First-principles data

| compound | symmetry | system | method | result |
|---|---|---|---|---|
| SnPbSSe | Pmm2 | [100]–[010] shear strain: +1.2% | PET-OMat-S (machine-learned potential) | energy difference ΔE with respect to the unstrained lattice 0.164 meV/atom; shear component of the stress tensor 0.156 GPa |
| SnPbSr$_2$O$_6$ | C2/m | biaxially strained by +4.5% in the (001) plane, cell otherwise fixed | optB88-vdW | energy difference ΔE with respect to the unstrained lattice 41.74 meV/atom; avg. in-plane stress (+ = tension) 9.056 GPa |
| ZnCdSeTe | P3m1 | +2% biaxial strain in the (11-20) plane | Stillinger-Weber (force field) | energy difference ΔE with respect to the unstrained lattice 6.703 meV/atom; avg. in-plane stress (+ = tension) 1.891 GPa |
| Ga5AlAs6 | C222 | +2% biaxial strain in the (001) plane | GFN1-xTB (tight binding) | energy difference ΔE with respect to the unstrained lattice 4.475 meV/atom; avg. in-plane stress (+ = tension) 1.492 GPa |
| GaIn$_3$TeSe$_3$ | P3m1 | +2% uniaxial deformation along [11-20], cell otherwise fixed | PBE+D3(BJ) | energy difference ΔE with respect to the unstrained lattice 2.053 meV/atom; uniaxial stress σ (positive in tension) 1.266 GPa |
| Al$_4$InScN$_6$ | Cm | +1.5% (001) biaxial strain | CHGNet 0.3.0+D3(BJ) (machine-learned potential) | energy difference ΔE with respect to the unstrained lattice 4.191 meV/atom; avg. in-plane stress (+ = tension) 3.650 GPa |
| HfTaS2Te2 | - | sheet, +0.5% biaxial strain in its plane | PET-OMat-S (machine-learned potential) | energy difference ΔE with respect to the unstrained lattice 0.420 meV/atom; mean normal membrane stress (tension positive) 0.348 N/m |
| Cu2ZnGeSe4 | I-4 | -3% biaxial strain in the (100) plane | CHGNet 0.3.0 (machine-learned potential) | energy difference ΔE with respect to the unstrained lattice 3.288 meV/atom; avg. in-plane stress (+ = tension) -0.829 GPa |
| high-temperature clinoenstatite (MgSiO$_3$) | C2/c | +0.5% (010) biaxial strain | PET-OMat-S (machine-learned potential) | energy difference ΔE with respect to the unstrained lattice 0.349 meV/atom; avg. in-plane stress (+ = tension) 1.055 GPa |
| Ga$_3$In$_5$Te$_3$Se$_5$ | Cm | -1% strain applied along the [010] axis | SevenNet-l3i5+D3(BJ) (machine-learned potential) | energy difference ΔE with respect to the unstrained lattice 0.368 meV/atom; uniaxial stress σ (positive in tension) -0.395 GPa |
| B20 CoSi | P213 | +1% biaxial strain in the (001) plane | DFT (r2SCAN) | energy difference ΔE with respect to the unstrained lattice 2.843 meV/atom; avg. in-plane stress (+ = tension) 4.377 GPa |
| Ni$_6$Y$_3$Si$_2$ | Im-3m | +1.2% strain applied along the [111] axis | SevenNet-0 (machine-learned potential) | energy difference ΔE with respect to the unstrained lattice 1.010 meV/atom; uniaxial stress σ (positive in tension) 1.733 GPa |
| AlInScN$_3$ | Imm2 | +2.4% uniaxial deformation along [001], cell otherwise fixed | SevenNet-l3i5+D3(BJ) (machine-learned potential) | energy difference ΔE with respect to the unstrained lattice 6.771 meV/atom; uniaxial stress σ (positive in tension) 8.120 GPa |
| ZrVMoSi6 | P2 | +1.6% biaxial strain in the (001) plane | PET-MAD-S 1.6 (machine-learned potential) | energy difference ΔE with respect to the unstrained lattice 8.267 meV/atom; avg. in-plane stress (+ = tension) 5.774 GPa |
| Ga2AlP3 | I-4m2 | -2.4% biaxial strain in the (001) plane | GFN1-xTB (tight binding) | energy difference ΔE with respect to the unstrained lattice 8.868 meV/atom; avg. in-plane stress (+ = tension) -2.764 GPa |
| CeSb | Fm-3m | +1% (001) biaxial strain | SevenNet-0 (machine-learned potential) | energy difference ΔE with respect to the unstrained lattice 2.851 meV/atom; avg. in-plane stress (+ = tension) 1.369 GPa |